First-principles data

compound; symmetry; functional; result
inverse spinel CoGa₂O₄; Imma, #74; r2SCAN+U; "hole mass (along b) 1.4 m_e; hole mass (along a) 1.6 m_e; hole mass (along c) 21 m_e"
ScMg2Ag3; P4/mmm; DFT-r2SCAN; "plasma frequency 5.98 eV; rms Fermi velocity 7.48 ×10⁵ m/s; resistivity times mean free path 11.1 ×10⁻¹⁶ Ω m²; lowest plasma frequency 5.97 eV; highest plasma frequency 5.99 eV; resistivity times mean free path along best axis 11.1 ×10⁻¹⁶ Ω m²"
Sr₂P₄O₁₂·6H₂O; P1̄, #2; DFT-HSE06; "calculated least direct gap 7.46 eV; calculated band gap with spin-orbit coupling 7.39 eV"
Rb₂Cd₂Te₂S; C2/m, #12; r2SCAN+rVV10; "electrons per atom (filled shells, Rb 4p) 6.0; band centre from the valence band top (filled shells, Rb 4p) -10.58 eV; electrons per atom (filled shells, Cd 4d) 10; band centre from the valence band top (filled shells, Cd 4d) -8.07 eV; electrons per atom (filled shells, Te 5s) 1.9; band centre from the valence band top (filled shells, Te 5s) -10.23 eV"
MgNi₆Zn₆; Immm, #71; DFT-r2SCAN; "plasma frequency 4.71 eV; rms Fermi velocity 4.61 ×10⁵ m/s; resistivity times mean free path 10.8 ×10⁻¹⁶ Ω m²; lowest plasma frequency 3.81 eV; highest plasma frequency 5.88 eV; resistivity times mean free path along best axis 7.47 ×10⁻¹⁶ Ω m²"
Sr₃Au₃Si; C2/m, #12; DFT-r2SCAN; "nearest neighbours (Au–Si) 2.47 Å; nearest neighbours (Au–Au) 2.81 Å; nearest neighbours (Sr–Au) 3.16 Å"
Cs₂SnO₂; P2₁2₁2₁, #19; r2SCAN+rVV10; "mean Bader charge (Cs) 0.79 e; mean Bader charge (Sn) 1.17 e; mean Bader charge (O) -1.37 e"
CaZn2(AsO4)2; P-1; DFT-r2SCAN; "elastic constant (C11) 108 GPa; elastic constant (C12) 48.5 GPa; elastic constant (C13) 36.4 GPa; elastic constant (C22) 88.9 GPa; elastic constant (C23) 43.6 GPa; elastic constant (C33) 97.9 GPa"
Fe₁₄NiIr; Cmmm, #65; DFT-r2SCAN; states at the Fermi level 0.48 per eV per atom
SrCaSn₂Te₄; P2/m, #10; r2SCAN+SOC; r2SCAN gap with the coupling 1.17 eV
Ba2SiSe3S; P21/m; r2SCAN+rVV10; distance to the next valence band 0.03 eV
K₄HgSb₂; R3̄m, #166; r2SCAN+rVV10; calculated band gap 1.2 eV
Sc4Rh2Ag; R-3m; DFT-r2SCAN; "width of hyperbolic range 0.00 eV; mean interband ε2 from 800 to 2500 nm 28"
MnNiSb₂; P3̄m1, #164; DFT-r2SCAN; "mean Bader basin volume (Mn) 13.2 Å³; mean Bader basin volume (Ni) 13.4 Å³; mean Bader basin volume (Sb) 25.3 Å³"
CsTl₂LaI₆; R3, #146; r2SCAN+rVV10; "quadrupole coupling size (La) 10.3 MHz; highest NQR line (La) 2.20 MHz"
RbLiGeF₆; P312, #149; r2SCAN shifted to the HSE06 gap; "onset of direct absorption at 1 per μm 9.10 eV; calculated onset above band gap 0.39 eV; onset of direct absorption at 10 per μm 9.48 eV; direct absorption at 589 nm 0.00 per μm; efficiency of an ideal solar cell 0.5 μm thick by direct absorption 0.0 %"
C7H9Br4NTi; Aea2; r2SCAN+rVV10; "field gradient Vzz (N) -4.01 ×10²¹ V/m²; field gradient's asymmetry (N) 0.44; quadrupole coupling size (N) 1.98 MHz; highest NQR line (N) 1.70 MHz; field gradient Vzz (Ti) 5.44 ×10²¹ V/m²; field gradient's asymmetry (Ti) 0.20"
LaIr₂Al₂; I4/mmm, #139; DFT-r2SCAN; bulk modulus 136 GPa
1T-Gd₂CCl₂; -; DFT-HSE06; calculated least direct gap 1.47 eV
Sr₂Ag₄In₅; Fmmm, #69; DFT-r2SCAN; "interband ε2 (0.5 eV) 114; interband ε2 (0.75 eV) 60; interband ε2 (1 eV) 48; interband ε2 (1.25 eV) 28; interband ε2 (1.5 eV) 20; interband ε2 (2 eV) 14"
Ba₂SrAg₂; P4/mbm, #127; DFT-r2SCAN; "plasma frequency 2.19 eV; rms Fermi velocity 3.33 ×10⁵ m/s; resistivity times mean free path 35.9 ×10⁻¹⁶ Ω m²; lowest plasma frequency 2.18 eV; highest plasma frequency 2.19 eV; resistivity times mean free path along best axis 35.3 ×10⁻¹⁶ Ω m²"
Li₃PaBr₂Cl₆; C2/m, #12; r2SCAN+rVV10; energy of formation -2.0 eV per atom
RbTl₂ScBr₆; R3̄, #148; DFT-HSE06; "calculated least direct gap 4.20 eV; calculated band gap with spin-orbit coupling 4.02 eV; calculated least direct gap with spin-orbit coupling 4.02 eV"
RbAmS₂; P6₃/mmc, #194; DFT-HSE06; calculated band gap 1.4 eV
A15 V₃Al; -; DFT-r2SCAN; "log moment slope with log volume 3.13; hydrostatic bulk modulus 128 GPa"
MnVO₄; Pc, #7; r2SCAN+U; "mean Bader basin volume (Mn) 7.8 Å³; mean Bader basin volume (V) 6.5 Å³; mean Bader basin volume (O) 11.6 Å³"
CdGaCl₅; C2/c, #15; r2SCAN+rVV10; "mean Bader charge (Cd) 1.25 e; mean Bader charge (Ga) 1.66 e; mean Bader charge (Cl) -0.58 e"
CaGaGe; Imm2, #44; DFT-r2SCAN; "absorption of a small sphere in water (400 to 700 nm) 13 μm²/μm³; absorption of a small sphere in water (700 to 1350 nm) 5.4 μm²/μm³"
C₃H₁₀BaNO₉P₃; P1̄, #2; r2SCAN+rVV10; "elastic constant (C24) -3.9 GPa; elastic constant (C25) -3.2 GPa; elastic constant (C26) -0.4 GPa; elastic constant (C34) -16.0 GPa; elastic constant (C35) -4.1 GPa; elastic constant (C36) -5.4 GPa"
YTaN₂; P6₃/mmc, #194; DFT-r2SCAN; "interband ε2 (3 eV) 16; interband ε2 (5 eV) 6.9"
ZrTaOs; Imma, #74; DFT-r2SCAN; "mean Bader charge (Zr) 1.52 e; mean Bader charge (Ta) 0.39 e; mean Bader charge (Os) -1.91 e"
AgAlMo₂O₈; C2/c, #15; DFT-r2SCAN; "mean Bader charge (Ag) 0.77 e; mean Bader charge (Al) 2.61 e; mean Bader charge (Mo) 2.76 e; mean Bader charge (O) -1.11 e"